crystal; space group; functional; remark; result
neptunium monophosphide (NpP); P6_3/mmc; PBEsol; without LO-TO splitting; top optical phonon 269 cm-1
Na4AuH3; Fmmm; SevenNet-0 (machine-learned potential); -; lowest optical phonon at the zone centre (negative if imaginary) -262.9 cm⁻¹